With r2SCAN, we obtain for tantalum nitride (TaN) in P-6m2 (WC-type, (0001)[2-1-10] shear, other stress components relaxed) a volume change (at 1.4% shear strain) of 0.0 %, a volume change (at 3.5% shear strain) of 0.1 %, a volume change (at 7% shear strain) of 0.4 %, a volume change (at 10.5% shear strain) of 0.9 % and a volume change (at 14% shear strain) of 1.6 %.

Calculations on Si-doped wurtzite AlN with Si on 6.25% of cation sites and charge-compensating vacancies on 2.08% of cation sites (unstressed, disorder represented by a single Al44Si3N48 quasirandom cell) with r2SCAN yield a static permittivity perpendicular to c (at fixed strain) of 7.94 and a static permittivity along c (at fixed strain) of 9.33.